Simulation summary

r2SCAN meta-GGA predicts that Ag3AuS2 [R-3m] has a computed band gap of 1.96 eV. MN12-SX predicts that P2S3 [R-3m] has a computed band gap of 0.71 eV. PET-OMAD-S (machine-learned potential) gives PbSe2 [I4/mcm] (+1.5% uniaxial strain along [100]) a volume of 26.3 Å³ per atom. DFT-LDA gives MgAgAs-type TiPtGe (+2% uniaxial strain along [001], other dimensions held) (remark: without LO-TO splitting) a highest zone-center phonon frequency of 243 cm⁻¹.